Simulation summary

transition-state theory on PBEsol with r2SCAN+rVV10's prefactor run on Pb_1 on Cu(110) (remark: the same calculation in r2SCAN+rVV10 missed its lab check on barriers; the prefactor is assumed, and may be tenfold off) finished: adatom-surface atom exchange rate per path at 25 °C = 68000 s⁻¹, adatom-surface atom exchange rate per path at 100 °C = 1.9e+06 s⁻¹, adatom-surface atom exchange rate per path at 250 °C = 8.5e+07 s⁻¹, adatom-surface atom exchange rate per path at 400 °C = 7e+08 s⁻¹
transition-state theory on r2SCAN+rVV10 run on Si_1 on Nb(100) (remark: this method missed its lab check on barriers; the prefactor is assumed, and may be tenfold off) finished: adatom-surface atom exchange rate per path at 25 °C = 9.3e-22 s⁻¹, adatom-surface atom exchange rate per path at 100 °C = 6.1e-15 s⁻¹, adatom-surface atom exchange rate per path at 250 °C = 3.7e-07 s⁻¹, adatom-surface atom exchange rate per path at 400 °C = 0.0075 s⁻¹
transition-state theory on r2SCAN+rVV10 with PBEsol's prefactor run on Rh_1 on Pd(100) (remark: this method missed its lab check on barriers; the slab's magnetism may be an artefact; the prefactor is assumed, and may be tenfold off) finished: adatom-surface atom exchange rate per path at 25 °C = 0.16 s⁻¹, adatom-surface atom exchange rate per path at 100 °C = 74 s⁻¹, adatom-surface atom exchange rate per path at 250 °C = 83000 s⁻¹, adatom-surface atom exchange rate per path at 400 °C = 4.1e+06 s⁻¹
transition-state theory on r2SCAN+rVV10 run on Al_1 on W(100) (remark: this method missed its lab check on barriers; the slab's magnetism may be an artefact; the prefactor is assumed, and may be tenfold off) finished: adatom-surface atom exchange rate per path at 25 °C = 8.1e-23 s⁻¹, adatom-surface atom exchange rate per path at 100 °C = 8.9e-16 s⁻¹, adatom-surface atom exchange rate per path at 250 °C = 9.4e-08 s⁻¹, adatom-surface atom exchange rate per path at 400 °C = 0.0026 s⁻¹
transition-state theory on r2SCAN+rVV10 run on isolated Cu adatom on a pseudomorphic Ru monolayer on Ta(110) (remark: not checked against measurements; the slab's magnetism may be an artefact; the clean slab's structure differs between functionals; the added element's arrangement is assumed; the prefactor is assumed, and may be tenfold off) finished: adatom-surface atom exchange rate per path at 25 °C = 770 s⁻¹, adatom-surface atom exchange rate per path at 100 °C = 95000 s⁻¹, adatom-surface atom exchange rate per path at 250 °C = 2.5e+07 s⁻¹, adatom-surface atom exchange rate per path at 400 °C = 5.7e+08 s⁻¹
transition-state theory on RPBE with PBEsol's prefactor run on a single W adatom on Ru(0001) with Mg in a quarter of its top layer (remark: not checked against measurements; the added element's arrangement is assumed; the prefactor is assumed, and may be tenfold off) finished: adatom-surface atom exchange rate per path at 25 °C = 1.4e-35 s⁻¹, adatom-surface atom exchange rate per path at 100 °C = 4.7e-26 s⁻¹, adatom-surface atom exchange rate per path at 250 °C = 3.4e-15 s⁻¹, adatom-surface atom exchange rate per path at 400 °C = 3.5e-09 s⁻¹
transition-state theory on RPBE with r2SCAN+rVV10's prefactor run on a single Nb adatom on Pt(100) (remark: the same calculation in r2SCAN+rVV10 missed its lab check on barriers; the adatom is metastable, as it's lower once it enters or rearranges the surface; the prefactor is assumed, and may be tenfold off; only a scale, as the barrier is under 3 kT) finished: adatom-surface atom exchange rate per path at 400 °C = 2.2e+11 s⁻¹
transition-state theory on PBEsol with r2SCAN+rVV10's prefactor run on single cobalt adatom on Al(111) whose surface layer is a quarter Ta (remark: not checked against measurements; a lower route may have been missed; a lower site may have been missed; the adatom is metastable, as it's lower once it enters or rearranges the surface; functionals disagree on its spin; the added element's arrangement is assumed; the prefactor is assumed, and may be tenfold off) finished: adatom-surface atom exchange rate per path at 25 °C = 0.61 s⁻¹, adatom-surface atom exchange rate per path at 100 °C = 190 s⁻¹, adatom-surface atom exchange rate per path at 250 °C = 140000 s⁻¹, adatom-surface atom exchange rate per path at 400 °C = 5.2e+06 s⁻¹